Relaxed structures from a DFT study of the aqueous cleavage of the Si-C bond of SiF3-CH3 (a cluster model of a low-k organosilicate) by OH⁻; 1 further explicit water

They can include metastable forms and fragments. Learned potentials proposed many of the starting structures.

The reactants' complex (1 C, 3 F, 6 H, 2 O and 1 Si atoms, charge -1, singlet), relaxed in B3LYP-D4 in a continuum of water:
13
pbc="F F F"
F -1.149 -0.862 -1.786
Si -0.46 -1.393 -0.446
F -0.618 -2.985 -0.507
F -1.42 -0.935 0.748
C 1.265 -0.867 -0.244
O -0.46 1.879 1.835
O -0.682 2.39 -0.644
H 1.87 -1.236 -1.087
H 1.326 0.231 -0.209
H 1.673 -1.278 0.693
H -0.861 1.007 1.961
H -0.539 2.063 0.806
H 0.056 1.985 -1.121

The products' complex (1 C, 3 F, 6 H, 2 O and 1 Si atoms, charge -1, singlet), relaxed in B3LYP-D4 in a continuum of water:
13
pbc="F F F"
F -3.165 0.417 0.849
Si -1.67 -0.158 0.46
F -2.168 -1.72 0.893
F -1.205 1.449 0.028
C 2.245 0.058 -0.561
O -0.514 -0.207 1.665
O -1.419 -0.685 -1.107
H 3.27 0.072 -0.958
H 1.804 -0.938 -0.709
H 1.635 0.807 -1.087
H 2.262 0.292 0.513
H 0.024 0.597 1.708
H -1.099 0.015 -1.694

An intermediate (1 C, 3 F, 6 H, 2 O and 1 Si atoms, charge -1, singlet), relaxed in B3LYP-D4 in a continuum of water:
13
pbc="F F F"
F -0.469 -1.513 1.608
Si -0.511 -0.364 0.412
F 0.803 -1.177 -0.351
F -1.728 0.469 1.345
C -1.695 -0.62 -1.012
O 3.192 1.162 0.121
O 0.496 0.984 0.562
H -2.098 0.35 -1.346
H -1.239 -1.126 -1.875
H -2.557 -1.219 -0.673
H 3.497 0.271 -0.103
H 0.088 1.72 1.041
H 2.22 1.062 0.269
